Simulation summary

LAK on r2SCAN geometries predicts that an O atom (bonded to 2 In and 2 Zn at 1.92 to 2.34 Å) in amorphous In-Ga-Zn oxide (In:Ga:Zn = 5:1:3) (defect-free, quenched sample 1) (remark: such values missed their lab check; a learned potential made the glass) has a quadrupole coupling C_Q of ¹⁷O of -3.02 MHz. DFT (r2SCAN) gives an O atom (bonded to 2 In and 1 Zn at 1.91 to 2.10 Å) in amorphous InZnO_x (In/Zn = 1/1) (quenched, defect-free, sample ID 4) (remark: such values missed their lab check; a learned potential made the glass) a quadrupole coupling C_Q of ¹⁷O of 3.95 MHz and a field-gradient asymmetry η of 0.15.